| compound | symmetry | case | method | remark | result | experimental value |
|---|---|---|---|---|---|---|
| Zr2AlN | P63/mmc, no. 194 | (11-20) surface | r2SCAN+rVV10 | - | electron work function 3.18 eV | - |
| Rb2NiF6 | Fm-3m, no. 225 | - | DD-r2SCANH with spin-orbit coupling | - | DD-r²SCANH direct–fundamental gap difference Eg,dir − Eg 0.02 eV | - |
| CsNa2YCl6 | Pc, no. 7 | - | r2SCAN+rVV10 | - | ΔEf -2.42 eV atom⁻¹ | - |
| CdTe with 20% MgTe, doped with 10^17 cm⁻³ Na, grown at 600 °C with anion share 0.9 | - | - | VASP (PBEsol with hybrid band edges) | - | base-10 logarithm of the hole concentration per cm³ 15.60; acceptor level above the valence band maximum 0.0836 eV; log₁₀ solid solubility (cm⁻³) 19.53; supersaturation (μ − μ_sat) -0.365 eV | - |
| Li2PbZnO4 | I-4, no. 82 | (114) surface | r2SCAN+rVV10 | may be polar | E_surf 1.35 J/m^2 | - |
| F–Si–O–Si–F dimers at +1% strain | - | - | DFT (PBE) | - | energy cost of strain and steric crowding -0.10 eV per dimer; ionization potential 6.30 eV | - |
| SrAu2Si2 | I4/mmm, no. 139 | - | DFT (PBE) | - | ΔEf -0.50 eV atom⁻¹ | - |
| rhombohedral BaTiO3 | - | - | DFT (r2SCAN) | - | net magnetization 0.00 μB per atom | - |
| fourfold vacancy beside Ti in HfO2 at Δμ(O) = −2 eV | - | - | hybrid DFT (HSE06) | - | first-electron trap depth 2.42 eV; E_rel (first electron) 1.10 eV; optical depth of the first trapped electron 3.52 eV; effective correlation energy U 0.562 eV | - |
| Cd recoil in GaAs under −2.5% strain | - | - | PBEsol Born-Oppenheimer dynamics with relativistic knock-on kinematics | - | threshold electron beam energy for displacement damage 277 keV | - |
| LaThI6 | R3, no. 146 | - | vdW-DF3-opt2 | - | cell volume per atom 43.2 Å3/atom | - |
| SnS (dopant: Li, doping density: 10^18.7/cm³, growth: 300 °C at anion share 0.9) | - | - | HSE (33% exact exchange) with charged-cell correction | - | acceptor level above the valence band maximum 0.00139 eV | - |
| Y2Te3 | C2/m, no. 12 | - | DFT (r2SCAN) | - | r2SCAN high-frequency relative permittivity 8.10 | - |
| Ru2VSi | Fm-3m | - | DFT (r2SCAN) | - | cell volume per atom 12.8 Å3/atom | - |
| Si: silicon with 1 Ge and 1 Sb added, and 3 Si removed, in charge state −1, structure 044b9d | - | - | Our DFT code (PBEsol) | - | energy relative to the starting structure -0.70 eV | - |
| tetragonal Nb4N3 | - | - | DFT (PBE) | - | net magnetization 0.00 μB per atom | - |
| Ag3Mg2TaO6 | P6322, no. 182 | - | hybrid DFT (HSE06) | - | calculated direct gap Eg^dir 2.99 eV | - |
| Rb7GdO5 | P1 | - | DFT (r2SCAN) | the magnetic order is undecided | net magnetization 0.54 μB per atom | - |
| LiAlO2 | P63mc | - | GW (G0W0@r2SCAN) | - | calculated bandgap energy 10.10 eV | - |
| Ca2PbZr3N4 | R-3m, no. 166 | - | DFT (r2SCAN) | - | density 6.66 g cm⁻³; atomization energy per atom 5.87 eV atom⁻¹; DOS at the Fermi level 0.30 per eV per atom | - |
| C11H9O10 | R-3, no. 148 | - | DD-r2SCANH | - | DD-r²SCANH direct–fundamental gap difference Eg,dir − Eg 0.00 eV | - |
| Ta2HgC | P63/mmc | - | r2SCAN+rVV10 | - | net magnetization 0.00 μB per atom | - |
| CsBaBr3 | Pnma, no. 62 | - | r2SCAN+rVV10 | - | density 3.85 g cm⁻³; formation energy with respect to competing phases 69 meV per atom; atomization energy per atom 3.78 eV atom⁻¹ | CsBaBr3 (phase not stated): density = 3.8 g/cm³ (single crystal, Eu-doped) |
| AsH3 at a Si–Ge heterodimer on +2%-strained Si(100) | - | - | Serenity (CCSD(T)-in-PBE projector embedding) | - | binding energy for nondissociative adsorption 0.810 eV; barrier height for hydrogen transfer 0.570 eV; adsorption energy E_ads of the dissociated molecule (positive if exothermic) 2.69 eV; exothermicity −ΔE of adsorbate dissociation 1.87 eV | - |
| costibite CoSbS | - | - | r2SCAN+rVV10 | - | density 7.00 g cm⁻³; formation energy with respect to competing phases 13 meV per atom; atomization energy per atom 4.01 eV atom⁻¹; DOS at the Fermi level 0.05 per eV per atom | density = 6.87 g/cm³ (marcasite type, 298 K, ordered, mineral costibite, X-ray density) |
| Sc2CCl2 | R3m, no. 160 | - | r2SCAN+rVV10 | - | interlayer sliding barrier 0.92 meV/Å^2 | - |
| ordered AgIn0.5Al0.5Te2 | I-4, no. 82 | - | DFT (r2SCAN) | - | cell volume per atom 32.4 Å3/atom | - |
| Y2Mg2Nb3B12 | R3m, no. 160 | - | DFT (r2SCAN) | - | net magnetization 0.00 μB per atom | - |
| LaPt3B | P4mm, no. 99 | - | DFT (r2SCAN) | - | density 14.57 g cm⁻³; formation energy with respect to competing phases -47 meV per atom; atomization energy per atom 6.40 eV atom⁻¹; DOS at the Fermi level 0.11 per eV per atom | - |
| NaMoO2 | P-1, no. 2 | - | r2SCAN+U | - | ΔEf -1.78 eV atom⁻¹ | - |
| InTiO2(AsO4) | P-1, no. 2 | - | NEVPT2 | - | Cr³⁺ ⁴T2 band energy 1.84 eV; Cr(III) ⁴T1(F) vertical excitation energy 2.91 eV | - |
| ThPt2Ge2 | I4/mmm | (103) surface | r2SCAN+rVV10 | - | electron work function 4.17 eV | - |